At the DD-r2SCAN + one-dimensional multiphonon theory with HSE06 coupling level, the Sn_P defect in zinc-blende gallium phosphide (F-43m, #216) (total magnetic moment 1 μB for q = 0 and 0 μB for q = -1) (remark: from an extrapolated curve; other routes probably dominate; such values missed their lab check badly, and real capture can be far faster) shows a direct nonradiative multiphonon hole capture cross section at T = 300 K, initial charge state -1 of 2.2e-16 cm². According to DD-r2SCAN + one-dimensional multiphonon theory with HSE06 coupling, the Be_Ga–Mg_Ga center in wurtzite gallium nitride (P63mc, #186) (total magnetic moment 1 μB for q = +1 and 0 μB for q = 0) (remark: one charge is never the lowest (negative U); the spin is unsure; from an extrapolated curve; such values missed their lab check badly, and real capture can be far faster) has a direct nonradiative multiphonon hole capture cross section at T = 300 K, initial charge state 0 of 1.2e-15 cm². At the HISS + one-dimensional multiphonon theory with HSE06 coupling level, the Al_Ti defect in anatase (titanium dioxide) (total magnetic moment 1 μB for q = 0 and 0 μB for q = -1) (remark: the same atoms are lower as another defect; the carrier changes its orbital on the way; the host also self-traps holes; from an extrapolated curve; near or past the s-wave limit, so it only shows fast capture; such values missed their lab check badly, and real capture can be far faster) shows a direct nonradiative multiphonon hole capture cross section at T = 300 K, initial charge state -1 of 5.7e-14 cm². At the HISS + one-dimensional multiphonon theory with HSE06 coupling level, the S_O–V_O center in beta-gallium oxide (C2/m, #12) (3-fold Ga-coordinated O site (mean distance 1.91 Å) and 3-fold Ga-coordinated O site (mean distance 1.87 Å), total magnetic moment 1 μB for q = +1 and 0 μB for q = 0, metastable configuration for q = +1) (remark: one charge is never the lowest (negative U); other routes probably dominate; such values missed their lab check badly, and real capture can be far faster) shows a direct multiphonon electron capture cross-section at 300 K, charge state +1 of 4e-16 cm². According to r2SCAN + one-dimensional multiphonon theory with HSE06 coupling, the Zn_Al–H_i center in wurtzite aluminum nitride (total magnetic moment 1 μB for q = +1 and 0 μB for q = 0) (remark: one charge would lose its carrier to a band; other routes probably dominate; such values missed their lab check badly, and real capture can be far faster) has a direct nonradiative multiphonon hole capture cross section at T = 300 K, initial charge state 0 of 9.9e-21 cm². At the r2SCAN + one-dimensional multiphonon theory with HSE06 coupling level, C on Al's site in alpha-Al2O3 (R-3c) (net spin 1 μB at charge 0 and 0 μB at charge -1) (remark: it has rearranged away from the named sites; from an extrapolated curve; other routes probably dominate; such values missed their lab check badly, and real capture can be far faster) shows a direct nonradiative multiphonon hole capture cross section at T = 300 K, initial charge state -1 of 4.8e-18 cm². At the HISS + one-dimensional multiphonon theory with HSE06 coupling level, the Pd_Mg defect in rock-salt magnesium oxide (total magnetic moment 1 μB for q = +1 and 2 μB for q = 0) (remark: from an extrapolated curve; other routes probably dominate; such values missed their lab check badly, and real capture can be far faster) shows a direct nonradiative multiphonon hole capture cross section at T = 300 K, initial charge state 0 of 5.2e-21 cm². At the HISS + one-dimensional multiphonon theory with HSE06 coupling level, C on Si's site next to Ti on Si's site in beta-Si3N4 (P63/m) (net spin 0 μB at charge -2 and 1 μB at charge -3, in a metastable form at charge -2) (remark: it has rearranged away from the named sites; the repulsion is overstated; such values missed their lab check badly, and real capture can be far faster) shows a direct multiphonon electron capture cross-section at 300 K, charge state -2 of 2e-24 cm².